DFT results

compound & case & method & VBM depth below vacuum [eV] \\
\hline
InS & 2D slab, bilayer, one layer rotated by 180°, S at the hollow site & hybrid DFT (HSE06) & 6.55 \\